Computed values

Q: What does DFT-r2SCAN give for a 2D sheet of zinc(II) chloride (ZnCl2)?
A: The average in-plane Young's modulus of the sheet is 38.38 N/m.

Q: What does CHGNet 0.3.0 (machine-learned potential) give for a sheet of Bi2Te3?
A: The average in-plane Young's modulus of the sheet is 6.93 N/m.

Task: estimate the PET-OMAD-S (machine-learned potential) result for a 2D sheet of molybdenum(IV) selenide (MoSe2).
Answer: average in-plane Young's modulus of the sheet 103.0 N/m

Q: What does DFT-PBE give for a 2D sheet of Ge2SSe (remark: doubtful: it relaxed to a cell whose proportions differ from the given one's by over 8%)?
A: The average in-plane Young's modulus of the sheet is 23.07 N/m.

Task: estimate the PET-OMAD-S (machine-learned potential) result for a 2D sheet of MoWSe4.
Answer: average in-plane Young's modulus of the sheet 109.0 N/m

Q: What does DFT-PBEsol give for a 2D sheet of molybdenum(IV) telluride (MoTe2)?
A: The average in-plane Young's modulus of the sheet is 87.56 N/m.

Q: What does PET-OMAD-S (machine-learned potential) give for a sheet of ReSeTe?
A: The average in-plane Young's modulus of the sheet is 59.24 N/m.

Task: estimate the DFT-PBE result for a 2D sheet of platinic oxide (PtO2).
Answer: average in-plane Young's modulus of the sheet 132.1 N/m